{"formula": "CsRbFe2Te4", "sg": "P2/c", "xc": "r2SCAN+rVV10", "magnetization M [μB/atom]": 0.00}
{"formula": "MgSO3·5H2O", "sg": "No. 1", "xc": "r2SCAN+rVV10", "volume [Å³ per atom]": 8.1}